{"compound": "zinc silicon nitride (ZnSiN2)", "space_group": "R-3m", "system": "-2% biaxial strain in the (0001) plane", "method": "GGA-PBEsol", "theoretical energy band gap [eV]": 2.7}
{"compound": "WTi2SnS8", "space_group": "C2/m", "system": "-2% uniaxial strain along [001]", "method": "MS2", "theoretical energy band gap [eV]": 0.0}
{"compound": "Ag3Cu2NiSn2", "space_group": "Pmm2", "method": "r²SCAN", "formation enthalpy [eV atom⁻¹]": 0.1}
{"compound": "ZrNbCrN3", "space_group": "Imm2", "method": "GGA-PBEsol", "mean atomic volume [Å³ per atom]": 10}